At the r2SCAN+rVV10 level, the band of the Si-O stretch of OH bonded to Si (mixed with the motion of the slab's own bonds; the lower in wavenumber of 2 such; 2 modes per cell) at the reacting site after the step O-H* + SiMe3(OMe) → O-SiMe2(OMe)* + CH4 on low-cristobalite SiO<sub>2</sub>(101) (single-silanol coverage: 4.9 nm⁻²) (cell covering 1.6 square nanometres) (remark: not checked against measurements; the product may have lower forms) shows an I<sub>IR</sub> per cell (E ⊥ surface) of 210 km/mol.